DFT results

Q: What does HSE06 give for the (001) surface plane of Gd2S3-type Y2O3 (12.8 Å film)?
A: The ⟨d_NN⟩ is 2.189 Å, the extent of the slab's atomic coordinates along the surface normal is 11.53 Å and the shortest nearest-neighbor distance is 2.069 Å.

Q: What does WC give for the (101) surface plane of ScV2Ga4 [I4/mmm, no. 139] (16.0 Å film)?
A: The work function φ is 4.66 eV.

Q: What does rSCAN give for the (10-10) surface plane of Pb6Se5Te [P-3m1, no. 164] (3.8 Å film)?
A: The E_vac − E_VBM is 4.64 eV.

Q: What does rev-vdW-DF2 give for Cd substituting for Ga in Ba2Pt5Ga4 [Fmmm] (1 in 12) (remark: doubtful: it includes the strain energy of another functional's geometry)?
A: The ΔE_sub is 0.79 eV.

Task: estimate the r²SCAN result for K2AuCoO4 [Amm2, no. 38].
Answer: volume per atom 18.3 Å^3/atom

Q: What does r²SCAN give for the neutral vanadium vacancy (Vac_{V}) in VMo2 [Cmcm, no. 63] (36-atom cell)?
A: The DOS within ~0.4 eV of E_F is 0.660 states/eV per atom.

Q: What does HSE06+D3(BJ) give for Cu2Te [C2/m, no. 12]?
A: The DOS within ~0.4 eV of E_F is 0.160 states/eV per atom.

Task: estimate the GGA-PBEsol result for a neutral Ca vacancy in Sr2CaIr [Pnma] (32-atom cell).
Answer: DOS within ~0.4 eV of E_F 0.508 states/eV per atom

Q: What does AM05 give for a chlorine substitutional on oxygen (Cl_{O}) (site 3 of 11) in Magnéli phase Ti6O11 (1 in 22)?
A: The DOS within ~0.4 eV of E_F is 0.525 states/eV per atom, the spin polarization near the Fermi level is 24.02 %, the total spin moment m_s of the cell is 2.971 μ_B and the maximum site-projected spin moment is 0.504 μ_B.

Q: What does r²SCAN give for the (110) surface plane of Mn2Al [I4/mmm, no. 139] (9.7 Å film)?
A: The specific surface energy is 2.49 J/m2.

Task: estimate the r²SCAN result for Fe3Al4 [C2/m].
Answer: DOS within ~0.4 eV of E_F 0.394 states/eV per atom, spin polarization near the Fermi level -29.16 % and maximum site-projected spin moment 2.308 μ_B

Task: estimate the r²SCAN result for the neutral silicon vacancy (V_{Si}) in ZnMnSiO5 [P-1, no. 2] (32-atom cell) (remark: not the ground state; doubtful).
Answer: avg. 1NN radial relaxation around the defect (+ outward, − inward) 0.153 Å and greatest distance moved by any host atom 0.547 Å

Task: estimate the r²SCAN result for SrPdSb [P63/mmc].
Answer: length of lattice vector a 4.548 Å and c 18.27 Å

Task: estimate the r²SCAN result for Cs6Sn2Bi3Sb3 [P1].
Answer: heat of formation -0.48 eV atom⁻¹

Task: estimate the r²SCAN result for an iron substitutional on palladium (Fe_{Pd}) in Pt5Pd [P4/mmm, no. 123] (1 in 4).
Answer: length of lattice vector a 2.774 Å, c 11.81 Å, average nearest-neighbor distance at the 12-coordinate dopant site 2.745 Å and relative change in volume per atom -0.508 %

Task: estimate the HSEsol result for the (100) surface plane of SrCoNiP2 [I-4m2, no. 119] (5.7 Å film) (remark: doubtful).
Answer: work function φ 3.61 eV

Q: What does HSE06 give for a zinc substitutional on silver (Zn_{Ag}) in a sheet of Ag2HfCl6 (1 in 8) (remark: doubtful: it includes the strain energy of another functional's geometry)?
A: The ΔE_sub is 0.74 eV.

When undoped GaS (P63/mmc) is measured, the band gap is 2.5 eV.
Q: What does LDA give for a lead substitutional on gallium (Pb_{Ga}) in beta-GaS [P63/mmc, no. 194] (6.25% Pb)?
A: The calculated largest energy gap near the Fermi level is 0.510 eV and the calculated energy gap between occupied and unoccupied states is 0.000 eV.

Q: What does PET-OMat-S (machine-learned potential) give for CrAu8Ag2 [P-1, no. 2] (remark: not the ground state)?
A: The wavenumber of the lowest-lying optical phonon at the Brillouin zone centre (negative if imaginary) is 47.39 cm-1.

Task: estimate the r²SCAN result for KCdFCl2 [P21/m, no. 11].
Answer: conduction-band effective mass 0.51 m0

Experiment gives Mg2SiO4 (forsterite, Pnma) a band gap of 8.7 eV (300 K, normal-incidence specular reflectance).
Q: What does DD-RSH-CAM give for modified spinel Mg2SiO4?
A: The calculated largest energy gap near the Fermi level is 9.033 eV and the calculated energy gap between occupied and unoccupied states is 9.033 eV.

Task: estimate the HSE06 result for a hafnium substitutional on cobalt (Hf_{Co}) in L12 TaCo3 (1 in 24).
Answer: ΔE_sub 1.07 eV

Q: What does r²SCAN give for a neutral Al vacancy (next to 5 Ni and 3 Ru) in RuNi2Al3 [P-3m1] (36-atom cell)?
A: The DOS within ~0.4 eV of E_F is 0.472 states/eV per atom.

Task: estimate the SCAN result for the (100) surface of KHBr2 [I4/mcm] (7.3 Å film).
Answer: E_vac − E_VBM 7.21 eV